Task: estimate the DFT-r2SCAN result for Sr2Ga2SiO7 (No. 4).
Answer: electronic dielectric constant 2.98, ε_ionic 5.55, index of refraction (n) 1.73, birefringence 0.010, normal-incidence reflectivity from ε∞ 0.071 and clamped-ion polarisability 16.1 Å³ per formula unit

Task: estimate the r2SCAN+rVV10 and r2SCAN result for BaAgAuSnSe4 (No. 5).
Answer: elastic stiffness constant C11 67.5 GPa, elastic stiffness constant C12 24.0 GPa, elastic stiffness constant C13 28.1 GPa, elastic stiffness constant C22 43.3 GPa, elastic stiffness constant C23 23.5 GPa and elastic stiffness constant C33 59.5 GPa